Calculated properties

1. amorphous InGaZnO4, O atom (bonded to 2 Ga and 1 Zn; 3.55 Å from the defect) at an O vacancy holding one H (charge +1; as H on metal; the missing O was bonded to 1 Ga and 2 Zn; nearest metals Zn at 1.9 Å, Zn at 2.1 Å, Ga at 2.1 Å, Zn at 2.8 Å and In at 3.3 Å): HSE06 on r2SCAN geometries (remark: such values missed their lab check; a learned potential made the glass; includes a lasting rearrangement of the glass) NQCC C_Q for ¹⁷O 2.73 MHz